Simulation summary

Al(N(CH3)3) adsorbed on Rh(111) precovered with 9.9 AlCl per nm², 1.01 nm² cell by rev-vdW-DF2 (remark: this method missed its lab check on clean surfaces; an adsorbed state may be short-lived) => formation energy referenced to solid Al and gas-phase CH4, NH3 and H2 2.46 eV
zircon-type ZrSiO4, As_O center by G0W0 from r2SCAN + r2SCAN relaxation energies (remark: the host's gap may be too narrow; not converged with the cell's size; not checked against measurements) => charge-state transition level (+1/0) referenced to the VBM 3.67 eV, charge-state transition level (0/-1) referenced to the VBM 4.48 eV
substitutional Si on the Al site at the Σ5 (310)[001] symmetric tilt grain boundary in L1₂-ordered Al3Sc, one solute atom per 1.06 nm² by r²SCAN (remark: not checked against measurements) => Rice-Wang change in cleavage work per impurity atom (negative when embrittling), impurity left in place on cleavage -0.25 eV, areal change in separation energy caused by the solute, with no solute rearrangement to other sites on the fracture surface -0.04 J/m², ΔE_seg,surf vs substitutional site in bulk Al3Sc, as-cleaved solute position, negative if bound -0.81 eV
Mg_Si in TiSi2(111) (C54 phase, Si termination, depth 4.4 Å), axes a < b < c by rev-vdW-DF2 (remark: the clean surface is partly reconstructed) => h_Mg above the clean-surface top atomic plane -4.33 Å, deviation of the magnesium atom from the regular lattice position 0.06 Å, closest magnesium–silicon contact distance 2.54 Å, closest magnesium–titanium contact distance 2.66 Å, Bader effective charge of Mg 1.43 e, largest atomic displacement in the host lattice 0.17 Å
SrAu2In2 [Pnma], r2SCAN structure, axes b < a < c by HSE06 + Boltzmann transport with a constant mean free path (remark: not checked against measurements) => Δρ_⊥/ρ_0 (orbital, averaged over three axes, Bλ = 100 T·nm) 5.6 %, Δρ_⊥/ρ_0 (orbital, averaged over three axes, Bλ = 1000 T·nm) 110 %, orbital Δρ_∥/ρ_0 averaged over three axes at Bℓ = 100 T·nm 2.9 %, orbital Δρ_∥/ρ_0 averaged over three axes at Bℓ = 1000 T·nm 35 %
La on Zr's site in a stack of monoclinic ZrO2(010) between TiN(001) electrodes, 10.7 Å from the electrode's outer plane at interface 2, in the monoclinic ZrO2, at a site bonded to 7 O, 9.2×10¹³ per cm² by r²SCAN (remark: one site in one model; includes a wider rearrangement of the stack; not checked against measurements) => E_form at the electrode E_F vs. dhcp La and hcp Zr 0.33 eV
an O vacancy in amorphous InGaZnO4 of low density (5.24 g/cm³), 168-atom sample no. 2 by HSE06 (relaxed in HSE06) + transition-state theory with r2SCAN prefactors (remark: a learned potential made the glass; not checked against measurements) => log D (base 10, D in cm²/s) at 100 °C with E_F pinned at the CBM and trapping in the 0 charge state -26.3, log D (base 10, D in cm²/s) at 200 °C with E_F pinned at the CBM and trapping in the 0 charge state -21.1, log D (base 10, D in cm²/s) at 300 °C with E_F pinned at the CBM and trapping in the 0 charge state -17.8, log D (base 10, D in cm²/s) at 400 °C with E_F pinned at the CBM and trapping in the 0 charge state -15.4
NH2⁻ formation from gaseous GeCl2(NH2)2 by electron-induced ion-pair dissociation, leaving GeCl2(NH2)⁺ by ωB97M-V//ωB97X-D3(BJ) (remark: not checked against measurements) => E_th (thermochemical, 0 K) 10.61 eV
Mo(110) with an adatom, reaction Mo* + 3 CO(g) → Mo(CO)3(g) at the added Mo atom (originally bonded to 4 Mo), 1.75 nm² cell by r2SCAN+rVV10 (remark: not checked against measurements) => overall ΔE per removed atom -0.72 eV
pristine aluminum (111) substrate, surface Al atom (bonded to 7 Al, and to O and Mo of the adsorbate; 0.1 Å below the adsorbate-free surface's top heavy atom; one of 2 alike) beside reacted MoO2Cl2 (split into ClMo (on Al), 2 × O (on Al) and Cl (on Al)), coverage 0.91 per nm² by r2SCAN ΔSCF on r2SCAN+rVV10 geometries (remark: its lab check passed, but had no case like this; other products may be lower) => Al 2p3/2 binding energy (referenced to the Fermi level, calibrated to one measured line) 72.57 eV, XPS chemical shift of Al 2p3/2 from the substrate component -0.08 eV, Al 2p3/2 core-level shift excluding final-state screening, relative to the same line of the substrate -0.27 eV, final-state component of the Al 2p3/2 CLS (referenced to the substrate line) 0.19 eV
reaction Al(C2H5)2(EtCp)* → Al(C2H5)(EtCp)* + C2H5* on Al/Co-terminated CoAl(110) by harmonic transition-state theory on rev-vdW-DF2 (remark: this method missed its lab check on barriers; the program warned about an electronic state) => log₁₀(k_−1/s⁻¹), reverse step, per site with θ = 1 for each reacting adsorbate, T = 300 °C 7.9
gas-phase dissociative electron attachment e⁻ + As(vinyl)3 → As(vinyl)2⁻ + C2H3 by B2GP-PLYP-D3(BJ)//ωB97X-D3(BJ) (remark: not checked against measurements) => E_th (thermochemical, 0 K) 1.59 eV
CH2NH* → CH2* + NH* step on Si-terminated RhSi(011), MnP prototype, with b < a < c by rev-vdW-DF2 (remark: not checked against measurements) => Δ_rE for separately adsorbed species 0.65 eV
gas-phase reaction [Ga(OH)]2 → 2 Ga(OH) by CCSD(T)//PBE0-D3(BJ) (remark: not checked against measurements) => enthalpy change of dissociation at 298 K 111.4 kJ/mol
originally adsorbate-free amorphous HfO2 following an uptake of 10.0 HF per nm², removal of one surface atom as HfF4(g), 1.20 nm² cell by r2SCAN+rVV10 (remark: not checked against measurements; a rebuilt layer, which a real surface needn't reach; an upper bound; one patch of a glass that a learned potential made) => removal energy at the easiest site found, with any ligands taken from the surface 3.29 eV
monoclinic zirconia, Hf_Zr center by r²SCAN => Bader charge of the Hf atom in charge state 0 2.73 e